Calculations on orthorhombic AlPt₂ in Pmma (+3% biaxial strain in the (001) plane) with WC yield a density of states within about 0.4 eV of the Fermi energy of 0.281 states/eV per atom.
With LDA, we obtain for CsCl-type SrSe in Pm3̄m a hole conductivity effective mass (directional harmonic mean) of 0.311 m0.
With HSE06, we obtain for LiLa2RuO6 in P21/c (-2.4% biaxial strain in the (001) plane) a strong-absorption onset (α = 10 μm⁻¹) of 3.545 eV, a R at 589 nm of 17.03 %, a refractive index at 589 nm of 2.405, an imaginary refractive index (589 nm) of 0.000, a refractive index at 193 nm of 2.792 and an imaginary refractive index (193 nm) of 0.416.
With HSE06, we obtain for orthorhombic CdZn₃Ca₃ in Imm2 a volume of 26.4 Å³/atom.
Calculations on cubic La₆C₂SnSb in Fm3̄m with MACE-MPA-0 (machine-learned potential) yield a formation energy from the elements of -0.57 eV atom⁻¹.
Calculations on monoclinic Al₈PAs₃Sb₄ in C2 (+0.75% uniaxial strain along [010]) with MACE-MPA-0 (machine-learned potential) yield a volume of 25.9 Å³/atom.
With r2SCAN, we obtain for tetragonal InAg₂Gd in P4/mmm (P4/mmm order with 33% unlike pairs) a net spin moment of 1.84 μ_B/atom.
With r2SCAN+D3(BJ), we obtain for monoclinic C₇H₉N in C2/c (at 1.5 GPa) a computed bandgap of 3.68 eV.
With r2SCAN, we obtain for trigonal InCu₃AuAg in P3m1 a length of lattice vector a of 4.394 Å, a unit-cell parameter c of 5.374 Å, a calculated density of 11.28 g cm⁻³ and an avg. NN distance r_NN of 2.660 Å.
With BEEF-vdW, we obtain for tetragonal ZnAg₂GeTe₄ in I4̄2m a volume of 32.5 Å³/atom.
With r2SCAN, we obtain for Na3PO4 in I-42m a volume of 13.4 Å³/atom.
With PBEsol, we obtain for orthorhombic AlMg₂Si₂ in Immm (+1.6% uniaxial strain along [010], other dimensions held) a density of states within about 0.2 eV of the Fermi energy of 0.375 states/eV per atom, an elastic strain energy of 2.137 meV per atom and a stress along the uniaxial loading direction (positive for tension) of 2.204 GPa.
Calculations on tetragonal Al₃MoTi₄ in P4/mmm with rSCAN (remark: doubtful: it includes the strain energy of another functional's geometry) yield a formation energy from the elements of -0.36 eV atom⁻¹.
Calculations on cubic ZnMo₃ in Pm3̄n with PET-OMat-S (machine-learned potential) yield a formation energy from the elements of 0.08 eV atom⁻¹.
With PBEsol, we obtain for CdMg2ZnS4 in P3m1 a m_e* of 0.21 m0.
Calculations on gamma-GeTe in Pnma (at 1 GPa) with rev-vdW-DF2 (remark: doubtful) yield a refractive index at 589 nm of 2.734. As measured, GeTe (distorted rock-salt, R3m) at ambient pressure has a refractive index of 6 (electronic part, low-frequency (long-wavelength) limit).